First-principles data

r2SCAN gives MnP-type VAs(001) surface a work function of 4.8 eV.

HSE06 predicts that Na2ZnSiS4 (I-4) has a volume of 22 Å³ per atom.

a hydrogen-like model (on r2SCAN's band mass) predicts that interstitial lithium (Li_i) in InAlN2 (Pna21, no. 33) (remark: a hydrogen-like estimate) has a defect's donor level, below the conduction-band bottom of 0.03 eV and a defect's deepest level, from the nearer band edge of 0.03 eV.

r2SCAN predicts that TaFeB (P-62m, no. 189) has a formation energy of -0.6 eV per atom.

r2SCAN gives the (010) surface of Ca3Au3In (Cmcm) a work function of 2.4 eV.

r2SCAN predicts that Er2FeSi2 (C2/m) has a bulk modulus of 100 GPa.

r2SCAN+rVV10 predicts that BaBi2O6 (P-31m, no. 162) has a bulk modulus of 80 GPa.

HSE06 gives CuZn3InS5 (P1) a calculated least direct gap of 2.18 eV and a calculated band gap with spin-orbit coupling of 2.18 eV.

DD-r2SCANH with spin-orbit coupling gives Bi6WO12 (R-3, no. 148) an excess of the least direct gap over the band gap by DD-r2SCANH of 0.35 eV.

r2SCAN predicts that interstitial fluorine (F_i) in HfZr2N4 (Cmcm, no. 63) (remark: may include the filling of a band, with the framework broken) has a binding energy of one added F atom of 2.36 eV.

a fit to the RPA's screening (on r2SCAN's bands) predicts that Be36(CPN)(CN2)35 (Fmm2, no. 42) has an inverse range of the screening of 1.38 Å⁻¹.

r2SCAN+rVV10 gives the (10-14) surface of 6R-CaGe2 (R-3m) a work function of 4.0 eV.

r2SCAN+rVV10 predicts that Na3Zn2O4 (Pnnm, no. 58) has a bulk modulus of 72 GPa.

r2SCAN gives the (101) surface of TaMo4Si3 (I4/mcm) a surface energy of 2.3 J/m².

r2SCAN+rVV10 predicts that Tl5Ag4Te4 (I4/m, no. 87) has a shear modulus of 12 GPa and a Young's modulus of 31 GPa.

r2SCAN gives orthorhombic Mo2NiB2 a calculated band gap of 0.0 eV. Experiment gives it a band gap of 0 eV (metallic, no gap).